Calculated properties

At the r2SCAN level, C trapped at a vacancy of Mo in MoP (space group P-6m2) (C next to 3 P and 1 Mo) shows a shortest C-P distance of 1.78 Å, a shortest C-Mo distance of 2.15 Å and a distance of C from the nearest ideal Mo site (a vacated one) of 1.23 Å.